[DFT (r2SCAN)] tetragonal Ti-Mo compound Ti3Mo2 [I4/mmm]: maximum magnetic moment on an individual atom = 0.20 μ_B, saturation magnetic polarisation Js = 0.08 T, modulus of the electron spin polarization P(EF) = 2 %, energy by which FM order is favored over the best competing order = 2 meV per magnetic atom
[DFT (r2SCAN)] tetragonal ytterbium tin hydride Yb2SnH2 [I4/mmm] (remark: the magnetic order is undecided): maximum magnetic moment on an individual atom = 0.22 μ_B, saturation magnetic polarisation Js = 0.06 T, modulus of the electron spin polarization P(EF) = 89 %, energy by which FM order is favored over the best competing order = 1 meV per magnetic atom
[DFT (r2SCAN)] rhombohedral Mn2SeS [R-3m]: maximum magnetic moment on an individual atom = 4.31 μ_B, saturation magnetic polarisation Js = 0.00 T, energy by which FM order is favored over the best competing order = -109 meV per magnetic atom
[r²SCAN+rVV10] AcMgBiAs [I4/mmm] (remark: the magnetic order is undecided): maximum magnetic moment on an individual atom = 0.12 μ_B, saturation magnetic polarisation Js = 0.06 T, modulus of the electron spin polarization P(EF) = 48 %
[DFT (r2SCAN)] hexagonal Ti-Pt-Al compound TiPtAl [P6_3/mmc]: maximum magnetic moment on an individual atom = 0.40 μ_B, saturation magnetic polarisation Js = 0.00 T, modulus of the electron spin polarization P(EF) = 0.0 %, energy by which FM order is favored over the best competing order = -5 meV per magnetic atom
[DFT (r2SCAN)] monoclinic lanthanum iron platinum oxide La2FePtO6 [C2/m]: maximum magnetic moment on an individual atom = 3.51 μ_B, saturation magnetic polarisation Js = 0.37 T, energy by which FM order is favored over the best competing order = 27 meV per magnetic atom
[DFT (r2SCAN)] orthorhombic rhenium iron boride ReFeB [Pnma]: maximum magnetic moment on an individual atom = 2.35 μ_B, saturation magnetic polarisation Js = 0.00 T, modulus of the electron spin polarization P(EF) = 0.0 %, energy by which FM order is favored over the best competing order = -12.2 meV per magnetic atom
[DFT (r2SCAN)] hexagonal yttrium scandium germanide Y3Sc2Ge3 [P6_3/mcm] (remark: the magnetic order is undecided): maximum magnetic moment on an individual atom = 0.15 μ_B, saturation magnetic polarisation Js = 0.04 T, modulus of the electron spin polarization P(EF) = 19 %, energy by which FM order is favored over the best competing order = 3 meV per magnetic atom
[DFT (r2SCAN)] orthorhombic sodium calcium nitride NaCa2N [Cmcm]: maximum magnetic moment on an individual atom = 0.02 μ_B, saturation magnetic polarisation Js = 0.02 T, modulus of the electron spin polarization P(EF) = 11 %
[DFT (r2SCAN)] Er6MgPb [Fm-3m] (remark: 4f moments left out): maximum magnetic moment on an individual atom = 0.23 μ_B, saturation magnetic polarisation Js = 0.11 T, modulus of the electron spin polarization P(EF) = 4 %, energy by which FM order is favored over the best competing order = 6 meV per magnetic atom
[DFT (r2SCAN)] cubic Pt-Mn-Al compound Pt2MnAl [Fm-3m] (remark: the magnetic order is undecided): maximum magnetic moment on an individual atom = 4.03 μ_B, saturation magnetic polarisation Js = 0.00 T, modulus of the electron spin polarization P(EF) = 0.0 %, energy by which FM order is favored over the best competing order = -3 meV per magnetic atom
[r²SCAN+rVV10] Ca2La3Ge3 [P63/mcm]: maximum magnetic moment on an individual atom = 0.08 μ_B, saturation magnetic polarisation Js = 0.05 T, modulus of the electron spin polarization P(EF) = 45 %
[DFT (r2SCAN)] monoclinic lithium niobium oxide LiNb2O5 [Cc] (remark: the magnetic order is undecided): maximum magnetic moment on an individual atom = 0.27 μ_B, saturation magnetic polarisation Js = 0.13 T, modulus of the electron spin polarization P(EF) = 100 %, energy by which FM order is favored over the best competing order = 1.2 meV per magnetic atom
[r²SCAN+rVV10] tetragonal cesium hexachloromolybdate(IV) [I4/mmm]: maximum magnetic moment on an individual atom = 1.35 μ_B, saturation magnetic polarisation Js = 0.00 T, energy by which FM order is favored over the best competing order = -4 meV per magnetic atom
[r²SCAN+rVV10] diyttrium carbide electride: maximum magnetic moment on an individual atom = 0.02 μ_B, saturation magnetic polarisation Js = 0.05 T, modulus of the electron spin polarization P(EF) = 6 %, energy by which FM order is favored over the best competing order = 16 meV per magnetic atom
[r²SCAN+rVV10] triclinic silver zinc chloride Ag2ZnCl6 [P1]: maximum magnetic moment on an individual atom = 0.31 μ_B, saturation magnetic polarisation Js = 0.00 T, energy by which FM order is favored over the best competing order = -16 meV per magnetic atom